Compound & Symmetry & Case & Functional & Remark & Result \\
\hline
clean RuO2(110) & - & ordered monolayer of the thiol C6H6S (R-SH → RS* + H*, R = phenyl, H* on a surface anion), coverage 2.55 molecules nm⁻², 1 per surface cell & BEEF-vdW on rev-vdW-DF2 geometries & this kind of calculation missed its lab check; r2SCAN+rVV10's magnetism here may be an artefact; such changes were mostly too negative; without spin, though the layer may be magnetic & change in work function after coating (Δφ) -1.12 eV \\
cleavage of CH3C(CH2)NC(CH2)NC(CH2)CH3* into CH3C(CH)NC(CH2)NC(CH2)CH3* and H* on Al/Cu-terminated η2-CuAl(001) (setting with b shortest and a longest) & - & - & RPBE//rev-vdW-DF2 & not checked against measurements & reaction energy E_rxn, non-interacting separate adsorbates 0.08 eV \\
BN & F-43m & Ti on B's site, charge -1, spin 1, about Td symmetry, nucleus: Ti with 4 N at 1.89 Å, part of the defect and with the most spin & HSE06 & not checked against measurements & nuclear quadrupole coupling constant CQ of ⁴⁷Ti 0.00 MHz \\
CCH2NH2/CoSi2(110) with mixed Co/Si termination & - & - & rev-vdW-DF2 & - & closest C(ads)–Si(surf) contact 1.88 Å; closest C(ads)–Co(surf) contact 2.00 Å; closest N(ads)–Co(surf) contact 2.12 Å; C–C bond length in the adsorbate 1.52 Å; d(C–H) in the adsorbate 1.10 Å; d(C–N) in the adsorbate 1.50 Å \\